Simulation summary

Calculations on Ca3Ag4Si4 (Immm) with DFT-r2SCAN yield a mean Bader basin volume (Ca) of 14.3 Å³, a mean Bader basin volume (Ag) of 23.5 Å³ and a mean Bader basin volume (Si) of 23.2 Å³.